crystal & method & remark & result \\
\hline
unsupported defect-free monolayer hexagonal BN carrying a single hydrogen atom & RPBE-D3(0) on r2SCAN+rVV10 geometries & r2SCAN+rVV10 missed the one such barrier measured; bonds of the sheet break open; the atom probably desorbs more easily than it passes; partly strain, at r2SCAN+rVV10's lattice constant & barrier to cross the sheet from the site where it first adsorbs 2.82 eV \\
one K atom on a substrate-free 1T-ZrS$_{2}$ single layer with an isolated S vacancy in the upper atomic plane of S & rev-vdW-DF2 on r2SCAN+rVV10 geometries & not checked against measurements & energy barrier for penetration through the sheet from above, measured from the landing site 3.59 eV; ΔE‡ for upward passage through the sheet, relative to the landing site on the lower face 3.82 eV; trans-sheet penetration energy barrier measured from the deepest adsorption or binding site 3.86 eV \\
one Sb atom on suspended single-layer 1H-TaS$_{2}$ with one O substituting for S on the upper side & rev-vdW-DF2 & not checked against measurements & energy barrier for penetration through the sheet from above, measured from the landing site 4.37 eV; ΔE‡ for upward passage through the sheet, relative to the landing site on the lower face 4.49 eV \\
single molybdenum atom on free-standing graphene with a C monovacancy under a 6% biaxial tensile strain & r2SCAN+rVV10 & not checked against measurements; leaving the opening costs more & activation energy for penetration of the sheet from the site where it lands 1.65 eV \\